Calculated properties

crystal & case & method & remark & result \\
\hline
low-density a-InGaZnO$_4$ model with ρ = 5.53 g·cm⁻³ & H atom (neighbours Ga at 1.61 Å (which has 3 O), In at 1.96 Å (4 O); nearest O at 2.59 and 2.63 Å) at an O vacancy holding one H (charge 0; as H on metal; the missing O was bonded to 1 In and 2 Ga; nearest metals Ga at 1.6 Å, In at 2.1 Å, Ga at 2.4 Å, In at 3.5 Å and Zn at 3.5 Å) & HSE06 on r2SCAN geometries & a learned potential made the glass; this form is never the stable one in HSE06 & net s spin on the atom (in its PAW sphere) 0.001 electrons \\
non-crystalline In–Ga–Zn oxide with [In]:[Ga]:[Zn] = 1:1:2 & Ga atom (neighbours O at 1.82, 1.85, 1.85 and 1.86 Å; nearest metal Ga at 3.06 Å; 2.46 Å from the defect) at interstitial H (charge 0; as H on metal; nearest metals Zn at 1.7 Å, Ga at 2.0 Å, Zn at 2.3 Å, Ga at 2.5 Å and Ga at 3.4 Å) & HSE06 on r2SCAN geometries & a learned potential made the glass; the structure isn't a minimum in HSE06; this form is never the stable one in HSE06 & net s spin on the atom (in its PAW sphere) -0.002 electrons; net p spin on the atom (in its PAW sphere) -0.003 electrons; net d spin on the atom (in its PAW sphere) -0.001 electrons \\
non-crystalline In–Ga–Zn oxide with [In]:[Ga]:[Zn] = 1:3:2 & Ga atom (neighbours O at 1.83, 1.85, 1.85 and 1.88 Å; nearest metal Ga at 2.81 Å; 2.61 Å from the defect) at interstitial H (charge 0; as H on metal; nearest metals Zn at 1.8 Å, Ga at 2.4 Å, Ga at 2.6 Å, Ga at 3.1 Å and Ga at 3.3 Å) & r2SCAN & a learned potential made the glass; this form is never the stable one in HSE06 & net s spin on the atom (in its PAW sphere) -0.001 electrons; net p spin on the atom (in its PAW sphere) -0.002 electrons; net d spin on the atom (in its PAW sphere) 0.000 electrons \\
amorphous Ga-Zn mixed oxide with a molar Ga-to-Zn ratio of 1:2 & Ga atom (neighbours O at 1.82, 1.87 and 1.88 Å; nearest metal Zn at 2.85 Å; 1.79 Å from the defect) with the most spin in its sphere at an O vacancy (charge +1; the missing O was bonded to 1 Ga and 2 Zn; nearest metals Zn at 1.4 Å, Ga at 1.8 Å, Zn at 3.0 Å, Zn at 3.3 Å and Ga at 3.4 Å) & r2SCAN & a learned potential made the glass; this form is never the stable one in HSE06 & net s spin on the atom (in its PAW sphere) 0.098 electrons; net p spin on the atom (in its PAW sphere) 0.111 electrons; net d spin on the atom (in its PAW sphere) 0.004 electrons \\
amorphous Ga-Zn mixed oxide with a molar Ga-to-Zn ratio of 5:1 & O atom (neighbours Ga at 1.89 Å (which has 4 O), Ga at 1.89 Å (3 O), Ga at 1.90 Å (4 O); 3.35 Å from the defect) at an O vacancy holding one H (charge 0; as H on metal; the missing O was bonded to 3 Ga; nearest metals Ga at 1.7 Å, Ga at 1.9 Å, Ga at 2.1 Å, Ga at 3.4 Å and Ga at 3.5 Å) & r2SCAN & a learned potential made the glass; it may ionize in a larger cell; this form is never the stable one in HSE06 & net s spin on the atom (in its PAW sphere) 0.007 electrons; net p spin on the atom (in its PAW sphere) 0.024 electrons \\
amorphous Ga-Zn mixed oxide with a molar Ga-to-Zn ratio of 2:1 & O atom (neighbours Ga at 1.85 Å (which has 5 O), Ga at 1.90 Å (4 O), Ga at 1.93 Å (3 O); 3.27 Å from the defect) at an O vacancy (charge +1; the missing O was bonded to 3 Ga; nearest metals Ga at 1.7 Å, Ga at 2.4 Å, Zn at 3.3 Å, Zn at 3.4 Å and Ga at 3.5 Å) & LAK on r2SCAN geometries & a learned potential made the glass; this form is never the stable one in HSE06 & net s spin on the atom (in its PAW sphere) 0.007 electrons; net p spin on the atom (in its PAW sphere) 0.053 electrons \\
amorphous In-Ga mixed oxide with a molar In-to-Ga ratio of 1:5 & Ga atom (neighbours O at 1.83, 1.84, 1.85 and 1.86 Å; nearest metal Ga at 3.01 Å; 6.86 Å from the defect) at an O vacancy holding one H (charge 0; as H on metal; the missing O was bonded to 1 In and 2 Ga; nearest metals Ga at 1.8 Å, In at 2.1 Å, Ga at 2.7 Å, Ga at 3.5 Å and Ga at 3.6 Å) & r2SCAN & a learned potential made the glass; it may ionize in a larger cell; this form is never the stable one in HSE06 & net s spin on the atom (in its PAW sphere) 0.013 electrons; net p spin on the atom (in its PAW sphere) 0.005 electrons; net d spin on the atom (in its PAW sphere) 0.000 electrons \\
amorphous In-Ga oxide (In:Ga = 1:2) & O atom (neighbours Ga at 1.89 Å (which has 3 O), In at 2.12 Å (5 O), In at 2.31 Å (5 O), In at 2.38 Å (6 O); 3.38 Å from the defect) at an O vacancy (charge +1; the missing O was bonded to 3 Ga; nearest metals Ga at 1.8 Å, Ga at 2.0 Å, Ga at 2.2 Å, In at 3.3 Å and Ga at 3.4 Å) & r2SCAN & a learned potential made the glass; this form is never the stable one in HSE06 & net s spin on the atom (in its PAW sphere) 0.006 electrons; net p spin on the atom (in its PAW sphere) 0.075 electrons \\